When the dissociation of adsorbed HCHO into adsorbed HCO and H on F-precovered Ru(0001) (11.8 F atoms per nm²) (periodic surface cell of 1.02 square nanometres) is calculated with rev-vdW-DF2 (remark: not checked against measurements), the reaction energy (each species adsorbed separately) is 0.84 eV. We ran HSE06 on r²SCAN geometries on an O atom (bonded to 2 In and 2 Zn; 3.36 Å from the defect) at interstitial H (charge +1; as a hydroxyl; nearest metals Zn at 2.5 Å, Zn at 2.5 Å, In at 2.7 Å, In at 2.7 Å and In at 2.7 Å) in amorphous In-Ga-Zn oxide (In:Ga:Zn = 1:1:2) (remark: such values missed their lab check; a learned potential made the glass; includes a lasting rearrangement of the glass) and found that its quadrupole coupling C_Q of ¹⁷O is -3.41 MHz. When a Pca2_1 ZrO₂ (010) slab in vacuum (6 cation layers) (polar c axis, 2×1 lateral cell of 54 Å², no passivation, 1 substitutional Ti on Zr in the central layers) is calculated with r²SCAN+rVV10 (remark: not checked against measurements), the mean change on doping in the bond vectors of cation layer 1 (counted from the surface, mean of both faces) is 0.10 Å, the mean change on doping in the bond vectors of cation layer 2 (counted from the surface, mean of both faces) is 0.19 Å and the mean change on doping in the bond vectors of cation layer 3 (counted from the surface, mean of both faces) is 0.34 Å. When the complex formed by substitutional magnesium on the gallium site and a fluorine interstitial (Mg_Ga–Fᵢ) in wurtzite gallium mononitride [P6₃mc, hexagonal] (charge -1, spin 1/2, about Cs symmetry, nucleus: N with 3 Ga at 1.89 to 1.95 Å, with the most spin) is calculated with HSE06, the isotropic ¹⁴N hyperfine coupling a is 32.3 MHz, the axial ¹⁴N hyperfine coupling b (A∥ = a + 2b) is 38.7 MHz, the quadrupole coupling eQVzz/h of ¹⁴N is 4.03 MHz, the field-gradient asymmetry η is 0.02, the net spin on the atom (in its Voronoi cell) is 0.802 electrons and the net s spin on the atom (in its PAW sphere) is 0.022 electrons. When C on Si's site next to C on Si's site in 4H-SiC [P63mc] (in its lowest form at each charge) is calculated with HSE06 (remark: not checked against measurements), the change in formation energy at a hydrostatic volume change of +1.5% (charge +1, Fermi level at the valence band top) is 334 meV, the change in formation energy at +2% biaxial strain in the (001) plane (charge +1, Fermi level at the valence band top) is 716 meV, the change in formation energy at -1% strain under uniaxial stress along [100] in the most favourable orientation (charge +1, Fermi level at the valence band top) is -156 meV and the change in formation energy at +1% strain under uniaxial stress along [100] in the most favourable orientation (charge +1, Fermi level at the valence band top) is 101 meV. When antipolar orthorhombic Pbca ZrO₂ with cation fractions of 6.25% magnesium and 12.5% niobium (unstressed, disorder represented by a single Zr₂₆Nb₄Mg₂O₆₄ quasirandom cell) is calculated with HSE06 on r²SCAN+rVV10 geometries (remark: not checked against measurements), the energy relative to the polar Pca21 phase is 0.3 meV per formula unit. When a Cl atom (in Cl4Ta; bonded to Ta, and to 2 Mo of the surface; one of 2 alike) of the adsorbed product of the step TaCl5 → TaCl4* + Cl* on bare Mo(110) slab (coverage 0.89 × 10¹⁴ cm⁻²) is calculated with r²SCAN ΔSCF on r²SCAN+rVV10 geometries (remark: not checked against measurements; the product may have lower forms), the core-level Cl 2p3/2 binding-energy shift (relative to Cl bonded to Ta in gaseous TaCl5, a mean over 5 such atoms, after adding the adsorbate-free surface's work function) is -2.10 eV, the initial-state part of the Cl 2p3/2 shift (relative to Cl bonded to Ta in gaseous TaCl5, a mean over 5 such atoms, after adding the adsorbate-free surface's work function) is 0.39 eV and the final-state (screening) part of the Cl 2p3/2 shift (relative to Cl bonded to Ta in gaseous TaCl5, a mean over 5 such atoms, after adding the adsorbate-free surface's work function) is -2.49 eV. We ran LAK on r²SCAN geometries on an O atom (bonded to 2 In and 1 Zn; 3.66 Å from the defect) at an O vacancy with one H 3.9 Å away (charge +1; as H on metal; the missing O was bonded to 1 In and 3 Zn; the metals nearest to the vacant site are Zn at 2.0 Å, Zn at 2.1 Å, Zn at 2.4 Å, In at 2.5 Å and In at 3.0 Å) in amorphous indium gallium zinc oxide with an atomic ratio of In:Ga:Zn = 3:1:1 (remark: such values missed their lab check; a learned potential made the glass) and found that its quadrupole coupling C_Q of ¹⁷O is 4.36 MHz. We ran r2SCAN on an O atom (bonded to 2 Ga and 1 Zn; 3.10 Å from the defect) at an O vacancy with one H 3.9 Å away (charge -1; as H on metal; the missing O was bonded to 2 Ga and 1 Zn; the metals nearest to the vacant site are Zn at 1.2 Å, Ga at 1.8 Å, Ga at 2.2 Å, Zn at 3.1 Å and Zn at 3.6 Å) in amorphous indium gallium zinc oxide with an atomic ratio of In:Ga:Zn = 1:3:2 (remark: not checked against measurements; a learned potential made the glass; metals trap two of the electrons, and in HSE06 such forms are almost never as stable as charge +1; includes a lasting rearrangement of the glass; without the cell's charged background, about 0.2 eV higher per unit of positive charge; with the core hole its sign may differ) and found that its initial-state O 1s binding-energy shift (relative to its element's mean in the defect-free film) is 0.28 eV and its initial-state O 1s binding-energy shift (relative to the same atom without the defect) is 0.20 eV. We ran ωB97M-V//r²SCAN+rVV10 on the reaction O-H* + GaBr3 → O-GaBr2* + HBr (first ligand exchange) on hydroxylated β-Ga₂O₃(010) with a terminal-OH coverage of 5.8 per nm² and a bridging-OH coverage of 5.8 per nm² (1.37 nm² simulation cell) (remark: r2SCAN+rVV10 missed its lab check on barriers; a lower path may exist; the path ends above the lowest product, and the step's own rise may be far lower; the saddle may be that of another motion) and found that its overall barrier (largest rise from any state to a later one, desorption included) is 1.21 eV. When gaseous NbFCl3 (name: trichlorofluoroniobium) is calculated with binary-encounter-Bethe (BEB) theory on G0W0 levels//ωB97X-D3(BJ) (remark: not checked against measurements), the total electron-impact ionization cross section at 10 eV is 0.130 Å², the total electron-impact ionization cross section at 12 eV is 0.282 Å², the total electron-impact ionization cross section at 15 eV is 1.92 Å², the total electron-impact ionization cross section at 20 eV is 5.63 Å², the total electron-impact ionization cross section at 30 eV is 10.6 Å² and the total electron-impact ionization cross section at 50 eV is 14.6 Å². We ran DD-PBE0 on r²SCAN geometries on an extra Sn atom in amorphous HfO2 (charge +3, Fermi level at mid-gap, mean over cells' lowest sites) (remark: not checked against measurements; a learned potential made the glass; the glass settled further in some cells) and found that its solution energy (against a free Sn atom) is -1.19 eV. When the reaction Zr-O-H* + GaMe3 → Zr-O-GaMe2* + CH4 (next cycle's ligand exchange; following O-H* + ZrCl4 → O-ZrCl3* + HCl and then O-ZrCl3* + H2O → O-ZrCl2(OH)* + HCl and then O-ZrCl2(OH)* + H2O → O-ZrCl(OH)2* + HCl and then O-ZrCl(OH)2* + H2O → O-Zr(OH)3* + HCl; the grafted Zr is bonded to one O and one OH of the surface) on α-cristobalite SiO2(101) with 4.9 single silanols per nm² (1.63 nm² cell) is calculated with HSE06-D3(BJ)//r²SCAN+rVV10 (remark: not checked against measurements), the adsorption energy before reaction (negative if bound) is -0.84 eV, the reaction energy (from the separated reactants to the separated products) is -1.43 eV, the reaction energy (from the separated reactants to the separated products, at the best site found) is -1.53 eV, the reaction energy (from the separated reactants to the adsorbed products, before desorption) is -1.56 eV and the desorption energy of the gaseous product is 0.13 eV. When In2O3 (Ia-3) with S on 4.17% of the O sites (1.9×10²¹ cm⁻³) (periodic array of neutral dopants, at the undoped r2SCAN lattice, no spin-orbit coupling) is calculated with LAK on r²SCAN geometries (remark: not checked against measurements), the band velocity relative to the undoped band's (corrected for the array's band folding, conduction band, at the level that one electron per dopant would reach) is 0.99, the spectral weight kept by the unfolded band (conduction band, at the level that one electron per dopant would reach) is 95 %, the share of the band on S (conduction band, at the level that one electron per dopant would reach) is 2.5 % and the share of the band on the replaced atom before doping (conduction band, at the level that one electron per dopant would reach) is 1.9 %. We ran PBE0-D3(BJ) on r²SCAN+rVV10 geometries on the reaction Ge-Se + HF → Ge-F + H-Se of one molecule with one Ge-Se bond in amorphous GeSe2 (at one 2.4 Å bond picked for a low product, with the attacked Ge bonded to 4 Se, and the leaving Se to 2 Ge at an angle of 79° to the bond) (remark: a learned potential made the glass) and found that its calculated gap of the cell at Γ (before the molecule comes) is 2.39 eV, its calculated gap of the cell at Γ (with the molecule beside it, before it reacts) is 2.39 eV and its calculated gap of the cell at Γ (in the product) is 2.39 eV. When a Zn atom (bonded to 4 O; to 5 O without the defect; 3.13 Å from the defect) at an O vacancy holding one H (charge +1; as H on metal; the missing O was bonded to 3 Ga; nearest metals Ga at 1.8 Å, Ga at 2.3 Å, Ga at 3.1 Å, Zn at 3.1 Å and Ga at 3.5 Å) in amorphous Ga-Zn mixed oxide with a molar Ga-to-Zn ratio of 5:1 is calculated with HSE06 on r²SCAN geometries (remark: such values missed their lab check; a learned potential made the glass), the quadrupole coupling C_Q of ⁶⁷Zn is 27.7 MHz.